AgF6LiZn2 (space group C2/c) by r2SCAN shifted to the HSE06 gap → refractive index extrapolated to infinite wavelength 1.46, ion-clamped dielectric constant 2.13, n(589 nm) 1.47, long-wavelength birefringence 0.007, optical anisotropy Δn (589 nm) 0.008, Abbe no. 58
InMg2Sr6 (space group Fmmm) by r²SCAN → Sr-4d N(E_F) per eV per Sr atom 0.86, In-5s N(E_F) per eV per In atom 0.028, In-5p N(E_F) per eV per In atom 0.77
NiPtRh (space group I4mm) by r²SCAN → computed band gap in the presence of spin-orbit coupling 0.00 eV
InAl7N8 (space group Cm) by r²SCAN → main component V_zz of the EFG tensor at In 2.61 ×10²¹ V/m², In quadrupolar asymmetry parameter η_Q 0.34, modulus of the indium nuclear quadrupole coupling e²Qq/h 48.7 MHz, highest In NQR frequency 8.04 MHz
Ga2Ni6Tb3 (space group Im-3m) by r²SCAN → volume 15.7 Å3/atom
CsO6Te2 (space group R-3m) by r²SCAN → average volume of cesium atoms by Bader partitioning 35.6 Å3, average volume of tellurium atoms by Bader partitioning 9.6 Å3, average volume of oxygen atoms by Bader partitioning 14.5 Å3
Rh5TiZn2 (space group I4/mmm) by r²SCAN → L* 85, a* (CIELAB colour) 0.00, CIELAB b* (+ yellow, − blue) -1, chroma C* 1
CO3Yb (space group Pmmn) by r²SCAN → mean Bader effective charge Q_B of Yb 1.70 e, mean Bader effective charge Q_B of C 2.31 e, mean Bader effective charge Q_B of O -1.34 e
YCu2Zn10 (space group Fmmm) by r²SCAN → E_f -0.22 eV/atom
Au3Bi2Rb3 (space group R-3m) by r2SCAN+rVV10 shifted to the HSE06 gap → ordinary refractive index at 589 nm 4.63, index of refraction for c-polarized light (589 nm) 4.59
TlAlBr4 (space group P2/c) by r2SCAN+rVV10 → electron occupation of the 6s subshell per thallium atom 2.0, centre of gravity of the occupied Tl 6s states with respect to the top of the valence band -2.98 eV, electron occupation of the 6p subshell per thallium atom 0.7, electron occupation of the 3p subshell per aluminum atom 1.6, electron occupation of the 4p subshell per bromine atom 5.4, centre of gravity of the occupied Br 4p states with respect to the top of the valence band -1.49 eV
AlO8RbTi3 (space group Cm) by r²SCAN → volume 11.4 Å3/atom
C4N4Te (space group P212121) by r2SCAN+rVV10 → splitting of the top two valence bands 0.00 eV
Ba2Br6NaTl (space group R3) by r2SCAN+rVV10 → splitting of the top two valence bands 0.75 eV
Cr2O12S3 (space group R-3) by r2SCAN+U shifted to the HSE06 gap → ordinary refractive index at 589 nm 1.75, index of refraction for c-polarized light (589 nm) 1.74
Cu2Hf2Mg (space group P4/mbm) by r²SCAN → Hf-5d N(E_F) per eV per Hf atom 1.25, Cu-3d N(E_F) per eV per Cu atom 0.15
Cs2ThI5Cl (space group I4mm) by r2SCAN+rVV10 → CBM effective mass 1.60 m_0
MgS3Zr (space group P21/m) by r²SCAN → volume 21.5 Å3/atom
Cs2Pu3Se6 (space group C2/m) by r2SCAN+rVV10 → largest on-site spin moment (sphere-integrated) 4.62 μB
PdTe2 (space group P-3m1) by r2SCAN+rVV10 → average volume of palladium atoms by Bader partitioning 18.3 Å3, average volume of tellurium atoms by Bader partitioning 27.6 Å3
AlGaNi4Ti2 (space group P-3m1) by r²SCAN → nearest-neighbour Ni–Al distance 2.39 Å, nearest-neighbour Ni–Ga distance 2.39 Å, nearest-neighbour Ti–Ni distance 2.55 Å
A15 Zr3Au (space group Pm-3n) by r²SCAN → plasma energy ħω_p 3.67 eV, root mean square (RMS) electron velocity on the Fermi surface 3.37 ×10⁵ m/s, product of resistivity and mean free path 14.0 ×10⁻¹⁶ Ω m²
Si19Te8 (space group R3c) by r²SCAN → m_e* (DOS) 0.26 m_0, electron effective density of states (Nc) at 300 K 3.3e+18 per cm³, gap to the next-higher conduction band 0.21 eV, valence-band hole effective mass 1.2 m_0, valence-band density-of-states effective mass 3.1 m_0, N_v at 300 K 1.4e+20 per cm³
AlMgNO (space group Pca21) by HSE06 → computed bandgap energy 4.33 eV
BiBr6KSn (space group P42nm) by r2SCAN+rVV10 → centre of gravity of the occupied Sn 5s states with respect to the top of the valence band -5.12 eV, electron occupation of the 5p subshell per tin atom 1.4, electron occupation of the 4p subshell per bromine atom 5.4, centre of gravity of the occupied Br 4p states with respect to the top of the valence band -2.21 eV
Ba5GeSi2 (space group I4/mcm) by r²SCAN → ρλ product along the least favorable axis 194 ×10⁻¹⁶ Ω m²
HfPd6Zn5 (space group Cmmm) by r²SCAN → volume 14.6 Å3/atom
Ni2YZn5 (space group Immm) by r²SCAN → wavelength of the reflectance dip 510 nm, reflectance R(λ_dip) 54 %
LaFeP (space group P4/nmm) by r2SCAN+rVV10 → intensity reflection coefficient at 450 nm 41 %, intensity reflection coefficient at 550 nm 49 %, intensity reflection coefficient at 633 nm 51 %, intensity reflection coefficient at 650 nm 53 %
Co2NiZn (space group P4mm) by r²SCAN → L* 85, a* (CIELAB colour) 0.00, CIELAB b* (+ yellow, − blue) 5, chroma C* 5
K2Se3Th (space group C2/m) by r2SCAN+rVV10 → average volume of potassium atoms by Bader partitioning 21.7 Å3, average volume of thorium atoms by Bader partitioning 22.4 Å3, average volume of selenium atoms by Bader partitioning 41.6 Å3
(UO2)2(C2O4)(OH)2·2H2O (space group P-1) by r2SCAN + SOC → spin splitting ΔE_VB 0.00 meV, VB spin-splitting coefficient α 0.00 eV Å, conduction-band spin splitting Δ_c 0.00 meV, SOC-induced spin-splitting parameter α (conduction band) 0.00 eV Å